With r2SCAN+rVV10, we obtain for the added Co atom (originally bonded to 4 Cl) carrying 2 hfac (the surface has 2 Cl fewer) on CoCl₂(101̄4) carrying one additional CoCl₂ formula unit (A = 1.49 nm² per surface cell) a Bader charge of the Co atom of 1.39 e, a total Bader charge of the ligands of -1.51 e, an outward displacement of the Co atom of 0.50 Å, a length of the Co atom's shortest bond to the surface of 2.32 Å and a number of the Co atom's remaining bonds to the surface of 1.

With r2SCAN+rVV10, we obtain for a Coᵢ center in paraguanajuatite (bismuth triselenide) a Bader charge of the Co atom (defect charge +2) of 0.77 e and a Bader charge of the Co atom (defect charge +1) of 0.61 e.

With r2SCAN meta-GGA, we obtain for a Co_Pb center in orthorhombic lead zirconium oxide in Pbam (at the 4g position with 4 O nearest neighbors at 2.50 Å on average) a Bader charge of the Co atom (defect charge +4) of 1.56 e, a Bader charge of the Co atom (defect charge +3) of 1.41 e, a Bader charge of the Co atom (defect charge +1) of 1.40 e, a Bader charge of the Co atom (defect charge 0) of 1.10 e, a Bader charge of the Co atom (defect charge -1) of 0.78 e and a Bader charge of the Co atom (defect charge -2) of 0.48 e.